DFT results

| Compound | Symmetry | Theory | Remark | Formation energy [eV/atom] |
|---|---|---|---|---|
| TaAlB4 | Pmmm | r2SCAN+SOC | doubtful: it includes the strain energy of another functional's geometry | -0.3 |